First-principles data

At the ωB97M-V//ωB97X-D3(BJ) level, gaseous CoH(Me-amd) (Me-amd: N,N'-dimethylacetamidinate) shows a GS spin multiplicity of 4.
At the PBEsol ΔSCF on HSE06 geometries level, an O atom (bonded to 3 Hf at 2.06 to 2.12 Å; 1.5 Å from the defect's centre; 5.9 Å into the amorphous HfO2 from the other interface) at interstitial H (charge +1; 4.7 Å into the amorphous HfO2 from the interface) in a stack of a-HfO2/a-Al2O3 stack (remark: atoms' shifts narrowly missed their lab check; one small model of the interface) shows an O 1s core-level shift relative to the same atom in the defect-free structure of 0.44 eV, an initial-state O 1s binding energy shift relative to the same atom in the defect-free structure of 0.40 eV and an O 1s chemical shift due to final-state effects, relative to the same atom in the defect-free system of 0.04 eV.
At the rev-vdW-DF2 level, one Re atom adsorbed on α-cristobalite SiO2(101) with a surface F density of 4.9 nm⁻² (no reaction with the surface) (remark: the same calculation in r2SCAN+rVV10 missed its lab check; rests on an intact structure that is metastable against reacting with the surface) shows an adatom adsorption energy vs. free atom, sign chosen so that positive means bound of 0.15 eV.
According to r2SCAN+rVV10, the ligand transfer O* + BF3 → O-BF2* + F*, which hands F to a top Ti atom (originally bonded to 5 O) on bare rutile-phase TiO2(110) slab (1.15 nm² supercell) (remark: sensitive to the slab's thickness) has a product-state length of the new F-Ti bond of 1.77 Å and a product-state length of the new B-O bond of 1.36 Å.
At the ωB97M-V/SMD//B3LYP-D4 with 12 explicit outer waters level, the aqueous [CdBr(H2O)5]⁺ ion (six-coordinate octahedral, total spin 0) shows a total outer-water charge (IAO) of 0.31 e.
At the HISS level, an O vacancy near the interface of amorphous HfO2 on monolayer WS2 (2.2 Å into the amorphous HfO2 from interface 2, at a site bonded to 3 Hf, Fermi level at the VBM of monolayer WS2, against O2 molecules) (remark: one site in one model; a lower structure may be missing; not checked against measurements) shows a defect formation energy in charge state +2 of -0.10 eV.
According to HSE06 ΔSCF on r2SCAN geometries, a complex of an Y dopant on an Al site and H in an interstitial position in sapphire (Al2O3) (charge -1, atom: O with 3 Al at 1.82 to 1.93 Å and 1 Y at 2.10 Å, 2.1 Å from the defect) (remark: such values missed their lab check) has a ΔE_B(O 1s) relative to the perfect crystal of -0.84 eV.
At the r2SCAN level, an O atom (neighbours Ga at 1.93 Å (which has 4 O), Ga at 1.95 Å (5 O), Ga at 1.95 Å (3 O), Zn at 2.37 Å (6 O); 2.67 Å from the defect) at an O vacancy (charge 0; the missing O was bonded to 3 Ga; nearest metals Ga at 1.5 Å, Ga at 1.6 Å, Ga at 2.8 Å, Ga at 3.1 Å and Ga at 3.7 Å) in amorphous Ga-Zn oxide (Ga:Zn = 5:1) (remark: not checked against measurements; a learned potential made the glass; with the core hole its sign may differ) shows an O 1s BE shift (initial state only) vs. mean O BE of the defect-free film of 0.41 eV and an initial-state ΔBE(O 1s) vs. the same atom without the defect of 0.50 eV.
At the r2SCAN+rVV10 level, Ti-doped Pbcn Hf0.5Zr0.5O2 (12.5 cat.% Ti) (ε_xx = ε_yy = 0% referred to the polar phase's (001) plane, this phase's own lowest-energy orientation, one SQS realization, Hf14Zr14Ti4O64) shows an ECN of O of 2.9 and an average bond length of O of 2.079 Å.
At the HSE06-D3(BJ) on r2SCAN+rVV10 geometries level, AbA-BcB-AbA-BcB-CaC-stacked 5L MoSe2 (site letters run upward through the stack, cations lowercase and anions uppercase) (remark: not checked against measurements) shows an electrostatic potential of the top vacuum region relative to the bottom one of -94.8 mV and an out-of-plane 2D polarization (positive upward) of -0.839 pC/m.
According to DD-PBE0 on HSE06 geometries, N on O's site next to W on In's site in InGaZnO4 (space group P2/m) (Ga and Zn ordered in rows, charge +1, spin 1/2, on the In site with 6 O at a mean 2.19 Å and the O site with 1 Ga and 3 In at a mean 2.15 Å, about Cs symmetry, nucleus: Ga with 4 O at 1.88 to 2.08 Å and 1 N at 2.04 Å, 3.48 Å from the atom with the most spin) (remark: sensitive to the k-mesh) has a ⁶⁹Ga quadrupole coupling constant of 9.77 MHz and a local spin population from Voronoi analysis of -0.001 electrons.
At the r2SCAN level, brittle cleavage along a (0001) sheet of Sn solutes occupying Ru lattice sites in hexagonal Ru (space group P6_3/mmc, no. 194) (Sn coverage 3.95 atoms nm⁻² or 1 per 4 primitive 1×1 cells, no net cell charge, cleavage through a 2.13 Å interlayer gap) (remark: r2SCAN probably overstates the clean faces' magnetism) shows a maximum local magnetic moment at a rigid opening of 0.65 Å of 0.38 μB, a maximum local magnetic moment at a rigid opening of 0.9 Å of 0.52 μB, a maximum local magnetic moment at a rigid opening of 1.4 Å of 0.65 μB, a maximum local magnetic moment at a rigid opening of 2.2 Å of 0.67 μB and a maximum atomic moment m_max in the large-separation limit of rigid cleavage of 0.64 μB.
According to HSE06, He migration by the interstitial mechanism in MgO (space group Fm-3m) (path: the lowest for long-range travel, charge 0) (remark: not checked against measurements) has a migration energy of 0.76 eV, an activation volume for migration (positive when the barrier increases with pressure) of 3.3 Å^3, a strain derivative of the migration barrier for biaxial strain in the (001) plane (tensile positive), minimum over orientations of -197 meV/%, a strain derivative of the migration barrier for biaxial strain in the (001) plane (tensile positive), maximum over orientations of 28 meV/%, a lowest (signed) strain coefficient of the migration energy among orientations, under uniaxial tension along [110] of -134 meV/% and a maximum strain derivative of the migration barrier over orientations, uniaxial stress along [110] (tensile strain positive) of 14 meV/%.
At the HSE06 level, a Si vacancy with added H near the interface of HfO2 on Si(001) (3.1 Å into the Si from interface 1, the upper (001) face of Si against HfO2) (remark: one site in one model; shallow levels aren't counted; the passivant doesn't stay bonded at the defect; includes a wider rearrangement of the stack; its rebonding leaves an atom further out short of a bond; the defect moves or rebonds away from this site; its depth differs with its charge) shows a most stable defect charge state with the Fermi energy at the top of the silicon valence band of 3 e and a stable charge state at the Si CBM of -1 e.
According to r2SCAN, Cu in an interstitial site at the Ga core of the perfect 60° dislocation in cubic GaAs (space group F-43m, no. 216) (Burgers vector 1/2⟨110⟩, line along ⟨110⟩, glide plane (111), core structure: glide set, with a 5/7 ring and a single period, one defect per 16.0 Å of line) (remark: not checked against measurements; includes the potential of a charged line, which depends on the cell) has a +1/0 charge-state transition energy at the dislocation core, referenced to the bulk valence band edge of 0.31 eV and a 0/-1 charge-state transition energy at the dislocation core, referenced to the bulk valence band edge of 0.39 eV.
According to LAK with a full core hole on r2SCAN geometries, an O atom (neighbours Zn at 1.97 Å (which has 4 O), Zn at 2.07 Å (5 O), In at 2.13 Å (6 O), In at 2.29 Å (6 O)) in amorphous In-Ga-Zn oxide (In:Ga:Zn = 1:1:2) (defect-free, quenched sample 8, 1 eV broadening, energy scale calibrated to ZnO's measured peak) (remark: such values missed their lab check; a learned potential made the glass) has an O K-edge XANES onset energy at σ = 0.25 Mb of 531.70 eV, a center of mass of the O K-edge XAS spectrum between 528 and 548 eV of 538.23 eV, a X-ray absorption peak energy E_p (O K edge, 1st of 3 peaks) of 533.4 eV, a photon energy of O K-edge absorption peak 2 of 3 of 537.4 eV and an O K-edge XANES peak position (peak 3 of 3) of 546.3 eV.
According to HSE06, interstitial Si in luzonite Ga3AlAs4 (space group P-43m) (an ordered alloy) (remark: the guest may have taken a host atom's site) has a distance between Si and its nearest neighbor As in the +4 charge state of 2.36 Å.
According to DD-PBE0 on HSE06 geometries, a complex of an In dopant on a Hf site and Cu in an interstitial position in m-HfO2 (charge +1, spin 1/2, about C1 symmetry, nucleus: Hf with 7 O at 2.04 to 2.25 Å, 3.78 Å from the atom with the most spin) has a local spin population from Voronoi analysis of 0.003 electrons.
According to r2SCAN+rVV10, polar orthorhombic (Pca21) ZrO2 with Er on 6.25% of the cation sites and compensating vacancies on 1.56% of the O sites ((111) film at -2% biaxial strain, one quasi-random Zr30Er2O63 cell, uniform polarization reversal with the polar and spacer layers swapping roles) (remark: this method missed its lab check; real films switch at far lower fields) has an E_c,int from the path's maximum slope, forward direction of 8.4 MV/cm and a backward intrinsic coercive field (maximum-slope estimate from the switching path) of 5.6 MV/cm.
At the HSE06 on r2SCAN geometries level, an In atom (with a share of the trapped electrons; neighbours O at 2.07, 2.12, 2.17, 2.22 and 2.46 Å; nearest metal In at 2.82 Å; 2.6 Å from the defect) at an O vacancy (charge 0; the missing O was bonded to 2 In, 1 Ga and 1 Zn; nearest metals Ga at 2.2 Å, Zn at 2.2 Å, In at 2.3 Å, In at 2.6 Å and In at 3.0 Å) in amorphous 2:1:1 indium-gallium-zinc oxide (remark: such values missed their lab check, which had only other elements; a learned potential made the glass; includes a lasting rearrangement of the glass) shows a nuclear quadrupole interaction constant C_Q(¹¹⁵In) of 289 MHz and an asymmetry parameter of the nuclear quadrupole interaction of 0.81.
At the PBEsol level, the band of the C-Si stretch of SiH2 bonded to C and Cl (mixed with the Si-C stretch of C bonded to four Si; one mode per cell) at the reacting site after the step SiH2Cl2(g) → SiH2Cl* + Cl* (at the two atoms of one dimer (bare Si and bare C)) on otherwise hydrogen-saturated 2×1 silicon (001) surface (2.4 nm² surface cell) (remark: not checked against measurements; the product may have lower forms; rough, from few k-points) shows an IR band intensity per simulation cell (sum over both field directions parallel to the surface) of 570 km/mol.
At the B3LYP-D4/C-PCM level, the third transition state in the aqueous cleavage of the Si-Si bond of SiH3-SiH3 (a cluster model of silicon) by OH⁻ (6 further explicit waters, etchant at 1 mol/L, associative path; at this point: H transfer) shows a Si–Si distance to the leaving group of 4.140 Å and an unsigned wavenumber of the imaginary mode of 885 cm-1.
At the HSE06 level, Ga on Ge's site next to Ga on Ge's site in rutile GeO2 (space group P42/mnm) (charge 0, spin 1, about Cs symmetry, nucleus: O with 3 Ge at 1.89 to 1.90 Å, 2.61 Å from the atom with the most spin, mean of 2 alike) shows a ¹⁷O HFC principal value A_ii (lowest in magnitude) of 0.31 MHz, a ¹⁷O HFC principal value A_ii (second largest in magnitude) of 0.60 MHz, a principal component of A(¹⁷O) with the largest absolute value of -8.04 MHz and a core correction A_1c to the ¹⁷O Fermi-contact hyperfine coupling of 2.19 MHz.
According to r2SCAN+rVV10, the removal of one surface atom as SiCl4(g) on initially bare 4H-SiC(11-20), after adsorbing 7.5 HCl per nm² (1.07 nm² cell) (remark: not checked against measurements; an upper bound) has an E_removal (easiest site found, any ligands from the surface) of 9.48 eV.
At the PBEsol on r2SCAN geometries level, Fe diffusion via vacancies in hexagonal Re (space group P6_3/mmc, no. 194) (substitutional on the Re site, paired with V_Re) (remark: not checked against measurements) shows an E_m (3D) of 1.74 eV, a highest transition-state energy among the impurity hops, referenced to the ground-state impurity–vacancy complex of 1.74 eV and a binding energy of the solute–vacancy pair (positive values mean binding) of 0.04 eV.
At the RPBE//r2SCAN+rVV10 level, the removal of one surface atom as CuCl(g) on initially bare Cu2O(111) after substitution of 2.4 O per nm², each by 2 Cl (1.24 nm² supercell) (remark: not checked against measurements; a rebuilt layer, which a real surface needn't reach; an upper bound; its electronic state is in doubt) shows an E_removal (easiest site found, any ligands from the surface) of 1.56 eV.
According to HSE06 on HSE06+D3(BJ) geometries, a Se atom (bonded to 3 W at 2.49 to 2.50 Å; 3.5 Å from the defect's centre; 1.4 Å into the monolayer WSe2 from the other interface) at a Se vacancy (charge 0; 1.6 Å into the monolayer WSe2 from the interface) in a stack of amorphous HfO2/monolayer WSe2 stack (remark: one small model of the interface) has a ground-state intrinsic atomic orbital (IAO) charge on the selenium atom of -0.12 e.
According to r2SCAN with a full core hole, an O atom (neighbours Ga at 1.81 Å (which has 4 O), Ga at 1.87 Å (4 O), Zn at 1.92 Å (4 O); 2.65 Å from the defect) at an O vacancy (charge 0; the missing O was bonded to 1 In, 2 Ga and 1 Zn; nearest metals In at 1.6 Å, Ga at 1.7 Å, Ga at 2.3 Å, Zn at 2.8 Å and Ga at 3.4 Å) in amorphous In-Ga-Zn oxide (In:Ga:Zn = 2:3:1) (1 eV broadening, energy scale calibrated to ZnO's measured peak) (remark: not checked against measurements; a learned potential made the glass) has an absolute height of the 1st of 3 peaks in the oxygen K-edge absorption spectrum of 1.00 Mb, an O K-edge absorption cross section at the 2nd of 3 peaks of 1.02 Mb and an oxygen K-edge X-ray absorption cross section at peak 3 of 3 of 0.43 Mb.
At the PBEsol on r2SCAN geometries level, Re in solid solution in cubic HfC (space group Fm-3m, no. 225) (element-rich limits at μ_i = μ_i(pure element) or where a vacancy formation energy reaches zero, other compounds neglected) (remark: not checked against measurements) shows an activation energy for interstitial diffusion at equilibrium under Hf-rich conditions, referenced to the most stable site of 8.40 eV and an activation energy for interstitial diffusion at equilibrium under C-rich conditions, referenced to the most stable site of 9.61 eV.
According to CCSD(T)//ωB97X-D3(BJ), the gas-phase dissociative electron attachment e⁻ + Htriaz → triaz + H⁻ (parent molecule: 1,3-diisopropyltriazene, triaz: the neutral radical of the 1,3-diisopropyltriazenido ligand) (remark: not checked against measurements) has a 0 K thermochemical threshold energy of 3.18 eV.
At the r2SCAN+rVV10 level, a single Zn adatom at a close-packed step of Al(100) shows a shortest distance to an Al atom at the bottom of the step of 2.56 Å and a magnitude of the Hirshfeld spin moment at the step's foot of 0.00 μB.
According to CCSD(T)//ωB97X-D3(BJ), gaseous Si(CH2tBu)Cl3 (name: trichloro(neopentyl)silane) has an adiabatic electron affinity (EA_a) of 0.25 eV.